DFT results

Formula & System & Theory & Remark & Result \\
\hline
diffusion of Si along the fcc Ir Σ5 (310)[001] symmetric tilt GB & - & PBEsol & the same calculation in r2SCAN missed its lab check & sum of migration energy along [001] and any defect formation energy 1.99 eV; sum of migration energy along [1$\bar{3}$0] and any defect formation energy 2.29 eV; minimum activation energy over directions, referenced to bulk diffusion -1.62 eV; activation energy in the easiest direction minus the bulk value, plus the segregation energy -2.51 eV \\
Sn diffusion along the Σ3 (112)[1-10] symmetric tilt grain boundary in fcc Rh & - & r2SCAN & this method missed its lab check & sum of migration energy along [1$\bar{1}$0] and any defect formation energy 2.41 eV; sum of migration energy along [11$\bar{1}$] and any defect formation energy 2.56 eV; minimum activation energy over directions, referenced to bulk diffusion -1.01 eV; activation energy in the easiest direction minus the bulk value, plus the segregation energy -1.31 eV \\
Y diffusion along the symmetric tilt grain boundary of hcp Ru with boundary plane (10$\bar{1}$2) and tilt axis [1$\bar{2}$10] & - & r2SCAN & this method missed its lab check & sum of migration energy along [1$\bar{2}$10] and any defect formation energy 3.49 eV; sum of migration energy along [10$\bar{1}$$\bar{1}$] and any defect formation energy 4.80 eV; minimum activation energy over directions, referenced to bulk diffusion -0.83 eV; activation energy in the easiest direction minus the bulk value, plus the segregation energy -2.34 eV \\
interfacial diffusion of Nb at the Ru(0001)/TiN(111) coincidence interface with Ti-terminated TiN & matched at 16:13 surface cells, rotated by 13.9°, TiN strained by 0.3% and 0.3% & PBEsol & the same calculation in r2SCAN missed its lab check; an idealized interface & sum of migration energy along [2$\bar{1}$$\bar{1}$0] and any defect formation energy 4.50 eV; sum of migration energy along [01$\bar{1}$0] and any defect formation energy 4.50 eV; minimum activation energy over directions, referenced to bulk diffusion -0.83 eV; activation energy in the easiest direction minus the bulk value, plus the segregation energy -1.03 eV \\
Zn GB diffusion, Σ5 (001) twist boundary in fcc Cu & - & r2SCAN & this method missed its lab check & sum of migration energy along [310] and any defect formation energy 0.91 eV; sum of migration energy along [$\bar{1}$30] and any defect formation energy 0.90 eV; minimum activation energy over directions, referenced to bulk diffusion -1.01 eV; activation energy in the easiest direction minus the bulk value, plus the segregation energy -1.13 eV \\
boundary diffusion of P along the commensurate (coincidence) Cu(111)/3C-SiC(111) interface, Si termination & matched at 13:9 surface cells, rotated by 13.9°, SiC strained by -1.4% and -1.4% & PBEsol & the same calculation in r2SCAN missed its lab check; an idealized interface & sum of migration energy along [$\bar{1}$01] and any defect formation energy 2.28 eV; sum of migration energy along [1$\bar{2}$1] and any defect formation energy 2.28 eV \\
interfacial diffusion of Li at the Rh(111)/α-Al$_2$O$_3$(0001) coincidence interface with Al termination & matched at 3:1 surface cells, rotated by 30°, Al2O3 strained by -2.2% and -2.2% & RPBE & the same calculation in r2SCAN missed its lab check; an idealized interface; the cell's two interfaces act on each other across the thin layer & sum of migration energy along [$\bar{1}$01] and any defect formation energy 1.08 eV; sum of migration energy along [1$\bar{2}$1] and any defect formation energy 1.08 eV; minimum activation energy over directions, referenced to bulk diffusion -2.15 eV; activation energy in the easiest direction minus the bulk value, plus the segregation energy -2.96 eV \\
interphase-boundary diffusion of C along the coincidence-matched Cu(111)/W(110) interface & matched at 10:8 surface cells, rotated by 5.3°, W strained by -0.3% and -2.3% & RPBE & the same calculation in r2SCAN missed its lab check; an idealized interface & sum of migration energy along [$\bar{1}$01] and any defect formation energy 1.12 eV; sum of migration energy along [1$\bar{2}$1] and any defect formation energy 1.10 eV; minimum activation energy over directions, referenced to bulk diffusion 0.04 eV; activation energy in the easiest direction minus the bulk value, plus the segregation energy -1.95 eV \\
W migration along the Σ9 (114)[1$\bar{1}$0] symmetric tilt GB of bcc Mo & - & RPBE & the same calculation in r2SCAN missed its lab check & sum of migration energy along [1$\bar{1}$0] and any defect formation energy 2.47 eV; sum of migration energy along [22$\bar{1}$] and any defect formation energy 2.57 eV; minimum activation energy over directions, referenced to bulk diffusion -1.74 eV; activation energy in the easiest direction minus the bulk value, plus the segregation energy -1.74 eV \\
interfacial diffusion of H at the Cu(111)/α-quartz SiO$_2$(0001) coincidence interface with O termination & matched at 4:1 surface cells, rotated by 0°, SiO2 strained by 2.8% and 2.8% & r2SCAN & this method missed its lab check; an idealized interface & sum of migration energy along [$\bar{1}$01] and any defect formation energy 1.28 eV; sum of migration energy along [1$\bar{2}$1] and any defect formation energy 1.31 eV; minimum activation energy over directions, referenced to bulk diffusion 0.92 eV; activation energy in the easiest direction minus the bulk value, plus the segregation energy -0.15 eV \\
diffusion of C along the fcc Au Σ5 (210)[001] symmetric tilt GB & - & PBEsol & the same calculation in r2SCAN missed its lab check & sum of migration energy along [001] and any defect formation energy 0.31 eV; sum of migration energy along [1$\bar{2}$0] and any defect formation energy 0.41 eV; minimum activation energy over directions, referenced to bulk diffusion -0.21 eV; activation energy in the easiest direction minus the bulk value, plus the segregation energy -1.05 eV \\